With r2SCAN, we obtain for Zr2Pd2InBi in I-42d a V/N of 22 Å3/atom.
Calculations on Sn2H2Cl4 in P2_1/c (biaxially strained by +2% in the (001) plane) with PBE0 yield a theoretical Eg^dir of 5.096 eV.
Calculations on TiCoCu in I4mm with MACE-MPA-0 (machine-learned potential) yield a ΔHf of -0.2 eV per atom.
With HSE12s+SOC, we obtain for LuZr4In in Cmmm an electronic density of states near the Fermi level (within about 0.2 eV) of 0.715 states/eV per atom.